Simulation summary

According to LAK on r2SCAN geometries, an O atom (bonded to 1 In, 1 Ga and 1 Zn; 3.49 Å from the defect) at an O vacancy holding one H (charge -1; as H on metal; the missing O was bonded to 1 Ga and 2 Zn; nearest metals Ga at 1.8 Å, Zn at 2.0 Å, Zn at 2.7 Å, Ga at 3.0 Å and Ga at 3.3 Å) in amorphous phase of InGaZnO₄ (3 K/ps quench) (remark: such values missed their lab check; a learned potential made the glass; metals trap two of the electrons, and in HSE06 such forms are almost never as stable as charge +1; includes a lasting rearrangement of the glass) has a quadrupole coupling C_Q of ¹⁷O of 3.98 MHz.